{"formula": "reaction Pt(CO)* → Pt* + CO* on Si-terminated PtSi(011) (axes b < a < c) precovered with 5.1 Cl per nm²", "case": "slab area 1.58 × 10⁻¹⁴ cm² per cell", "xc": "rev-vdW-DF2", "remark": "this method missed its lab check on clean surfaces' barriers; the surface itself rearranges", "forward activation barrier from the adsorbed reactant [eV]": 1.45, "E_a of the reverse step, with the products adsorbed apart as the reference [eV]": 0.08, "change in apparent activation energy relative to the clean surface, both measured from the gas phase [eV]": 0.59}
{"formula": "gaseous VH(OEt)3", "case": "name: triethoxohydridovanadium", "xc": "PBE0-D3(BJ)//ωB97X-D3(BJ)", "remark": "not checked against measurements", "IE_v [eV]": 7.51, "AIE (cation rearranges) [eV]": 6.07, "E(neutral) − E(anion) with both at the neutral equilibrium geometry [eV]": 0.44, "EA_ad [eV]": 1.47, "vertical detachment energy of the anion [eV]": 2.24}
{"formula": "aqueous cleavage of the Si-O bond of Si(OSi(OH)3)(OH)2-OSi(OH)3 (a cluster model of SiO2) by water (helped by H3PO4)", "case": "3 extra explicit H2O, [etchant] = 1 M, associative alternative to the lowest pathway found", "xc": "ωB97M-V/SMD//B3LYP-D4", "remark": "this method missed its lab check", "activation free energy at 25 °C (largest rise from the reactants or any earlier minimum) [kJ mol⁻¹]": 81.6}
{"formula": "otherwise H-passivated C(110) diamond surface", "case": "reaction H(g) + Cl* → HCl(g) (abstraction by a radical) at a surface C atom, with an H-terminated C neighbour, 1.07 nm² supercell", "xc": "r2SCAN+rVV10", "change in the reaction energy on including ZPE, for separated reactants going to separated products [eV]": 0.12}
{"formula": "bare Ru(0001) surface", "case": "band of the Ti-Cl stretch of Cl bonded to Ti (mixed with the symmetric Ru-Ti stretch of Ti bonded to Cl and three Ru; one mode per cell) at the reacting site after the step TiCl2* → TiCl* + Cl* (earlier: TiCl4 dissociates at its bond to Cl, then the fragment gives Cl to the face), computational cell 1.0 nm² in area", "xc": "r2SCAN+rVV10", "remark": "the product may have lower forms", "mean internuclear distance r of the bonds taking part in the stretch [Å]": 2.238, "k_∥ (Cartesian, interatomic, along the bond) [eV/Å²]": 12.4, "portion of the band attributable to the stated motion [%]": 78}
{"formula": "(0001) face of β-Si3N4 bearing 6.0 NH2 and 6.0 NH per 100 Å²", "case": "reaction N-SiHCl2* + H → N-SiCl2* + H2 (hydrogen abstraction by a radical; following N-H* + SiHCl3 → N-SiHCl2* + HCl; the grafted Si is bonded to one NH of the surface), simulation box cross-sectional area: 1.50 nm2", "xc": "rev-vdW-DF2//r2SCAN+rVV10", "remark": "not checked against measurements; no other adsorption site was searched", "reactant adsorption energy (negative if bound) [eV]": -0.12}
{"formula": "4H-carborundum", "case": "C_Si–Ti_Si complex, 4H polytype, charge -1, spin 1/2, on the quasi-cubic site of Si and the quasi-cubic site of Si, about C1 symmetry, nucleus: Ti with 4 C at 2.05 to 2.10 Å, part of the defect and with the most spin", "xc": "DD-PBE0 on HSE06 geometries", "remark": "transition-metal guests' couplings missed their lab check; much of the isotropic part may be the PAW potential's error; the orbital term is left out, and may be large", "⁴⁷Ti isotropic hyperfine coupling constant [MHz]": 21.2}
{"formula": "Ga on Si's site near the interface of Si3N4 on the polar faces of Al0.25Ga0.75N", "case": "1.9 Å into the amorphous Si3N4 from interface 1, the metal face, (0001), of Al0.25Ga0.75N against Si3N4, at a site bonded to 4 N", "xc": "HSE06", "remark": "one site in one model; the defect moves or rebonds away from this site", "total spin magnetization in charge state -1 [μ_B]": 0.00, "Ga–N bond length, the shortest bond of the Ga atom, in charge state -1 [Å]": 1.769, "IAO-based partial atomic charge on Ga at total charge -1 [e]": 0.89}
{"formula": "amorphous Al2O3 film on amorphous In3GaZn2O8", "case": "O atom (bonded to 2 Zn at 1.92 to 2.20 Å and 2 In at 2.19 Å; 2.5 Å from the defect's centre; 3.2 Å into the amorphous In3GaZn2O8 from the interface) at an O vacancy (charge +2; 5.2 Å into the amorphous In3GaZn2O8 from the interface) in a stack", "xc": "r2SCAN ΔSCF on HSE06 geometries", "remark": "atoms' shifts narrowly missed their lab check; one small model of the interface; includes a wider rearrangement of the stack", "ΔBE(O 1s) vs. the interior mean of defect-free amorphous In3GaZn2O8 [eV]": 0.50}
{"formula": "initially bare monoclinic HfO2(-111), then modified (O replaced by 2 F: 0.8 per nm²)", "case": "recoil ejection of HfF from the surface, kick along the outward normal to the group HfF as a whole with ligands that it shared with its neighbours, which has 6 Hf-O and 2 F-Hf bonds to the surface and whose Hf lies 1.59 Å below the highest atom, 1.31 nm² cell at 0 K, one trajectory after a recoil of 22.75 eV, the departing fragment being the kicked atoms with any ligands that hung on them, less any that have broken away", "xc": "r2SCAN molecular dynamics", "remark": "may be off, as the trajectory didn't conserve energy well", "peak retarding force on the leaving fragment [eV/Å]": 6.60, "vertical rise of the escaping fragment at the force maximum [Å]": 1.47}
{"formula": "GaF3(01-12) at its fivefold site", "case": "reaction Ga* + 3 F* + 3 CH3SH(g) → Ga vacancy + Ga(SCH3)3(g) + 3 HF(g) at a top Ga atom (originally bonded to 5 F), 2.01 nm² cell", "xc": "HSE06-D3(BJ)//r2SCAN+rVV10", "remark": "r2SCAN+rVV10 missed its lab check on which materials etch", "overall reaction energy, normalized per atom removed [eV]": 3.53}
{"formula": "IGZO", "sg": "R3m", "case": "point defect As_Ga, ordered structure, neutral charge state, defect concentration 1×10²⁰ cm⁻³", "xc": "PBEsol (partly with r2SCAN force constants) + T-matrix and Boltzmann transport", "remark": "the same calculation in r2SCAN missed its lab check; the real, disordered material conducts heat much less well", "average defect scattering rate of 1.5 THz phonons from mass contrast alone [ns⁻¹]": 0.0034}
{"formula": "a-In–Ga–Zn–O with cation ratio In:Ga:Zn = 2:1:1", "case": "Zn atom (bonded to 4 O; 3.01 Å from the defect) at interstitial H (charge -1; as H on metal; nearest metals In at 1.8 Å, In at 1.9 Å, Zn at 2.7 Å, Zn at 3.0 Å and In at 3.2 Å)", "xc": "r²SCAN", "remark": "such values missed their lab check; a learned potential made the glass; usually not the lowest form at this charge", "C_Q (e²qQ/h) of ⁶⁷Zn [MHz]": 22.8, "η_Q": 0.53}
{"formula": "rutile TiO2 supercell (16 formula units) with 1 C substituting for Ti", "case": "stress-free, space group Cm, the ideal rutile cell's axes a ≤ b, single domain at 0 K and fixed strain", "xc": "r2SCAN+rVV10 with PBEsol's Born charges and ε∞", "remark": "this method missed its lab check; functionals disagree over twofold along one direction; the cell is polar, so this may be a frozen ferroelectric's response; undoped rutile TiO2 comes out much too soft", "minimum principal static relative permittivity": 120, "intermediate principal static relative permittivity": 142, "static dielectric constant κ along the highest-permittivity principal axis": 211}
{"formula": "V- and N-doped o-ZrO2 (Pca2₁), V on 6.25% of cation sites and N on 3.12% of anion sites", "case": "zero stress, single Zr30V2O62N2 SQS, homogeneous polarization switching via Pbcm, O ions crossing the cation planes", "xc": "r²SCAN", "remark": "the same calculation in r2SCAN+rVV10 missed its lab check; real films switch at far lower fields", "forward intrinsic coercive field (maximum-slope estimate from the switching path) [MV/cm]": 13.6, "backward-switching intrinsic E_c, from the steepest gradient of the energy–polarization path [MV/cm]": 13.5}
{"formula": "a-In-Zn-O (cation ratio In:Zn = 1:2)", "case": "O atom (bonded to 2 In and 2 Zn at 2.00 to 2.19 Å), non-defective cell, melt-quench realization 3", "xc": "r2SCAN with semicore states", "remark": "such values missed their lab check; a learned potential made the glass", "¹⁷O quadrupole coupling constant (C_Q) [MHz]": 2.72}